AM05 predicts that Zr₈Ti (P6/mmm) has a density of states N(E) averaged over approximately E_F ± 0.4 eV of 1.095 states/eV per atom.
TM predicts that a substitutional As impurity at the Sb site (site 1 of 2) in SnSc₈Sb₅ (I-4) (on 1 of 10 sublattice sites) has a density of states N(E) averaged over approximately E_F ± 0.4 eV of 0.911 states/eV per atom.
v2-sregTM gives WAs₂ (C2/m) a density of states N(E) averaged over approximately E_F ± 0.4 eV of 0.401 states/eV per atom.
DFT (r2SCAN) gives a substitutional P impurity at the N site in PtRhSr₂N (P4/mmm) (on 1 of 6 sublattice sites) a density of states N(E) averaged over approximately E_F ± 0.4 eV of 0.364 states/eV per atom.
DFT-LDA predicts that neutral antisite La on the Ca sublattice (site 1 of 2) in LaMg₄Ca₃ (P4/mmm) (supercell size: 32 atoms) has a density of states N(E) averaged over approximately E_F ± 0.4 eV of 0.874 states/eV per atom.
DFT (r2SCAN) gives SrTaIr (P4/nmm) a density of states N(E) averaged over approximately E_F ± 0.4 eV of 0.724 states/eV per atom.
AM05 gives a neutral Au vacancy (5-fold site) in Ba2Au3Sn4Ge (P-4m2) (30-atom cell) a density of states N(E) averaged over approximately E_F ± 0.4 eV of 0.407 states/eV per atom.
DFT (r2SCAN) gives Pt₄YCa₃ (I4/mmm) a density of states N(E) averaged over approximately E_F ± 0.4 eV of 0.291 states/eV per atom.